First-principles data

Calculations on triclinic C15H15N3OS (P-1) with r2SCAN+rVV10 shifted to the HSE06 gap yield a 589 nm refractive index for polarization 53° off the c-axis of 1.67, a 589 nm refractive index for polarization 47° off the c-axis of 2.01 and a refractive index at 589 nm in a direction 35° from the b axis of 2.32.
With r2SCAN, we obtain for hexagonal ScIrAs (P-62m) a λ at the reflectance dip of 500 nm and a reflectance at the local minimum of the reflection spectrum of 41 %.
With r2SCAN, we obtain for tetragonal Ni2RhPtSi2 (P4mm) a shear modulus μ of 82.3 GPa, an E of 221 GPa, a Poisson's ratio σ of 0.34, a crystallographic density Dx of 10.6 g/cm³, a B of 234 GPa and a universal elastic anisotropy (AU) of 0.72.
With r2SCAN, we obtain for orthorhombic Cr3Ni2Rh3 (Immm) an elastic modulus c11 of 286 GPa, an elastic modulus c12 of 156 GPa, an elastic modulus c13 of 155 GPa, an elastic modulus c22 of 282 GPa, an elastic modulus c23 of 141 GPa and an elastic modulus c33 of 295 GPa.